Formula, Space group, Method, Optical permittivity ε_opt, Refractive index, Optical birefringence, Below-bandgap Fresnel reflectance, Electronic dipole polarizability [Å³ per formula unit]
Al4NiMgO8, "R3m, No. 160", HSE06, 3.12, 1.77, 0.030, 0.077, 13.0